According to HSE06 on r2SCAN geometries, an O atom (bonded to 4 Zn; 3.31 Å from the defect) at an O vacancy holding one H (charge +1; as H on metal; the missing O was bonded to 1 Ga and 2 Zn; nearest metals Ga at 1.8 Å, Zn at 1.9 Å, Zn at 2.4 Å, Zn at 3.3 Å and Zn at 3.4 Å) in amorphous Ga-Zn-O with Ga:Zn = 1:2 (remark: such values missed their lab check; a learned potential made the glass) has a C_Q(¹⁷O) of -1.86 MHz.